Calculated properties

the transition state for diffusion of N into the Si/Ti-terminated C54-TiSi2(131) surface (axes a < b < c, 1.4 N atoms/nm², between its most stable site on the surface and that up to 2.15 Å deep) was studied in rev-vdW-DF2, where its vibrational frequency of N in the fixed host (lower of two modes across the path) equals 341 cm⁻¹ and its vibrational frequency of N in the fixed host (higher of two modes across the path) equals 720 cm⁻¹.

Within rev-vdW-DF2, subsurface interstitial N under the Si-terminated tetragonal WSi2(112) surface (the most weakly bound atom of an adsorbed layer of 9.7 N atoms/nm² (8 per cell), with the others left on the surface, most stable site up to 2.15 Å deep) (remark: the layer reconstructs the surface, and other reconstructions may be lower) is found to have a vibrational frequency of N in the fixed host (lowest of three modes) of 428 cm⁻¹, a vibrational frequency of N in the fixed host (middle of three modes) of 531 cm⁻¹ and a vibrational frequency of N in the fixed host (highest of three modes) of 693 cm⁻¹.

Within rev-vdW-DF2, the N penetration TS at TiSi(210) (Si/Ti-terminated) (axes b < c < a, 1.0 N atoms/nm², between its most stable site up to 2.15 Å deep and that 2.15 to 4.3 Å deep) is found to have a vibrational frequency of N in the fixed host (lower of two modes across the path) of 534 cm⁻¹ and a vibrational frequency of N in the fixed host (higher of two modes across the path) of 657 cm⁻¹.